Q: What does r²SCAN molecular dynamics give for the recoil ejection of Al from the surface of clean (111) surface of aluminum (kick 50° from the outward normal at a random open azimuth to the Al atom, which has 9 Al-Al bonds to the surface and is outermost, 0.83 nm² cell at 0 K, one trajectory after a recoil of 6.658 eV)?
A: The sphere-integrated magnetic moment on the Al after 12.02 fs is 0.00 μ_B, the sphere-integrated magnetic moment on the Al after 24.18 fs is 0.00 μ_B, the sphere-integrated magnetic moment on the Al after 34.03 fs is 0.00 μ_B, the sphere-integrated magnetic moment on the Al after 44.16 fs is 0.00 μ_B, the sphere-integrated magnetic moment on the Al after 54.9 fs is 0.00 μ_B and the sphere-integrated magnetic moment on the Al after 68.57 fs is 0.00 μ_B.